* clean TiN(100), 1-octanethiol adsorbed, 1.78 nm² supercell: r2SCAN+rVV10 minimum S(molecule)–Ti(surface) distance 2.69 Å, net Bader charge of the adsorbed molecule -0.07 e